According to DFT-LDA, the (100) surface of TiNbSi4 (space group C2/m) (20.4 Å film) has a density of states N(E) averaged over approximately EF ± 0.2 eV of 0.533 states/eV per atom.

At the HSE06 hybrid DFT level, the (110) surface plane of Mg2SSe (space group No. 122) (6.1 Å film) shows a ⟨dNN⟩ of 2.416 Å, an extent of the slab's atomic coordinates along the surface normal of 4.494 Å and a shortest interatomic distance of 2.358 Å.